DFT results

RPBE on rescaled rev-vdW-DF2 geometries run on inward migration of atomic hydrogen at the (111) surface of iridium, 1.7 H nm⁻², initial state: lowest-energy site ≤ 2.15 Å deep, final state: lowest-energy site 2.15–4.3 Å deep finished: overall barrier (without zero-point energy) = 0.33 eV
r²SCAN with semicore states run on In-Ga-Zn oxide (amorphous, 4:2:3 metal atomic ratio), O atom (bonded to 1 In, 1 Ga and 2 Zn at 1.90 to 2.14 Å), non-defective cell, melt-quench realization 3 (remark: such values missed their lab check; a learned potential made the glass) finished: quadrupole coupling C_Q of ¹⁷O = 1.45 MHz
ωB97M-V//ωB97X-D3(BJ) run on the gas-phase dissociation BH2I⁺ → BHI + H⁺ (remark: not checked against measurements) finished: dissociation energy at 0 K = 8.16 eV
r²SCAN+rVV10//rev-vdW-DF2 run on reaction Cu(hfac)* + O* → Cu* + CF3C(O)2CHC(CF3)O* on Cu(111), hfac: hexafluoroacetylacetonate (remark: this method puts whole depositions too far uphill) finished: reaction energy (each species adsorbed separately) = 0.34 eV
r²SCAN on r²SCAN+rVV10 geometries run on amorphous carbon-doped silicon oxide (SiCOH) with a methyl/Si molar ratio of two thirds (represented by Si₂₇C₁₈O₄₅H₅₄), reaction Si-O + HCl → Si-Cl + H-O of one molecule with one Si-O bond, single site chosen for a low-energy transition state: bond length 1.65 Å, Si under attack with 3 O and 1 C neighbors, departing O with 2 Si neighbors and a bond angle of 127° (remark: the same calculation in r2SCAN+rVV10 missed its lab check on reaction energies; the glass is a bond-switching model) finished: reaction energy (from the free gas and the empty glass, negative if favourable) = 0.22 eV
r²SCAN+rVV10 run on wurtzite Al0.75Sc0.25N with Ga on 8.33% of the cation sites, (0001) film at 0% biaxial strain, one quasi-random Al32Sc12Ga4N48 cell, single domain (remark: not checked against measurements) finished: piezoelectric constant e33 = 2.12 C/m², piezoelectric constant e31 = -0.69 C/m², piezoelectric constant e15 = -0.28 C/m², piezoelectric constant e31,f of a clamped film = -1.76 C/m²
LAK on r²SCAN geometries run on In-Ga-Zn oxide (amorphous, 4:1:1 metal atomic ratio), interstitial H (charge 0; as H on metal; nearest metals In at 2.2 Å, In at 2.6 Å, Ga at 2.6 Å, In at 2.7 Å and In at 3.0 Å) (remark: not checked against measurements; a learned potential made the glass; the structure isn't a minimum in HSE06; this form is never the stable one in HSE06) finished: standard deviation of the whole ESR pattern from In, Ga and H hyperfine splittings = 42.6 mT, standard deviation of the whole ESR pattern from In, Ga and H hyperfine splittings (without the nucleus that adds most) = 23.7 mT, participation ratio of the spin (as a share of a cell of about 170 atoms) = 0.026
B2GP-PLYP-D3(BJ)//ωB97X-D3(BJ) run on gas-phase dissociation Si(O)Me2 → Si(O)Me + CH3 (remark: not checked against measurements) finished: bond dissociation energy at 0 K = 3.55 eV